First-principles data

Calculations on ZrTa2MoSi8 in C222 with PET-OMAD-S (machine-learned potential) yield a volume of 14.5 Å³/atom.